r2SCAN meta-GGA run on Cl diffusion in bulk hcp Ru (remark: this method missed its lab check) finished: energy of the substitutional Cl above the most stable state of Cl there = 0.00 eV, energy of the pair of substitutional Cl and a vacancy on Ru sites above the most stable state of Cl there = 1.20 eV, energy of the Cl interstitial or interstitialcy above the most stable state of Cl there = 3.12 eV
DD-PBE0 on HSE06 geometries run on alpha-Al₂O₃ [R-3c], Zr–Ge complex (ZrAl–GeAl), charge -1, spin 1/2, about C3 symmetry, nucleus: O with 4 Al at 1.81 to 2.02 Å, 4.2 Å from the atom with the most spin, mean of 3 alike finished: isotropic ¹⁷O hyperfine coupling a = -3.62 MHz, axial ¹⁷O hyperfine coupling b (A∥ = a + 2b) = -0.46 MHz, net spin on the atom (in its Voronoi cell) = 0.003 electrons
r2SCAN meta-GGA run on Ru diffusion along the Σ11 (113)[1-10] symmetric tilt grain boundary in fcc Rh (remark: this method missed its lab check) finished: activation energy including any defect formation (along [1-10]) = 2.55 eV
LAK on r2SCAN geometries run on amorphous In-Zn-O with In:Zn = 1:2, Zn atom (bonded to 4 O; 2.64 Å from the defect) at interstitial H (charge +1; as a hydroxyl; nearest metals Zn at 2.4 Å, Zn at 2.4 Å, Zn at 2.5 Å, Zn at 2.6 Å and In at 2.8 Å) (remark: such values missed their lab check; a learned potential made the glass) finished: quadrupole coupling C_Q of ⁶⁷Zn = -6.4 MHz